First-principles data

| compound | case | functional | remark | result |
|---|---|---|---|---|
| α-quartz SiO₂(0001) carrying 9.7 F per nm² | etch step (*O)2SiF2 + CF3(g) → (*O)SiF2(CF3) + *O• (CF3• breaking the Si-O back bond, from the Si side), 1.44 nm² surface cell | transition-state theory on ωB97M-V//r²SCAN+rVV10 | r2SCAN+rVV10 missed its lab check on barriers; semilocal DFT tends to lower or remove radicals' barriers | log10(rate/s⁻¹) per free site, from the gas at 1 Torr and 25 °C -44.1; log10(rate/s⁻¹) per free site, from the gas at 1 Torr and 250 °C -24.6; log10(rate/s⁻¹) per free site, from the gas at 1 Torr and 600 °C -14.0; log10 of the rate constant (s⁻¹) from the adsorbed state at 25 °C -36.0; log10 of the rate constant (s⁻¹) from the adsorbed state at 250 °C -15.7 |
| Ge(110)-Cl surface | reaction SiH4(g) + Cl* → SiH3* + HCl(g) (exchange with a surface group; the two bonds swap partners) at a surface Ge atom, 1.36 nm² surface cell | transition-state theory on HSE06-D3(BJ)//r²SCAN+rVV10 | not checked against measurements; includes the strain of a crowded layer | log10(rate/s⁻¹) per free site from the gas at 1 Torr, 300 °C -18.6; log10(rate/s⁻¹) per free site from the gas at 1 Torr, 400 °C -15.4; log10(rate/s⁻¹) per free site from the gas at 1 Torr, 500 °C -13.0 |